Calculated properties

Formula & System & Method & Remark & Minimum bond distance r_min(Co–Co) [Å] & Maximum Co–Co bond length [Å] & Interatomic distance of the Co-N bond (substrate to adsorbate) [Å] & Interatomic distance of the Co-C bond (substrate to adsorbate) [Å] \\
\hline
Co(0001) (clean surface) & surface Co atom (bonded to 9 Co, and to N and C of the adsorbate; 0.2 Å above the adsorbate-free surface's top heavy atom) beside the adsorbed product of the step NMe2* → MeN=CH2* + H* (earlier: NMe2 is adsorbed alone), adsorbed at a surface density of 1.19 × 10¹⁴ per cm² & r2SCAN+rVV10 & the product may have lower forms & 2.45 & 2.52 & 1.95 & 2.06 \\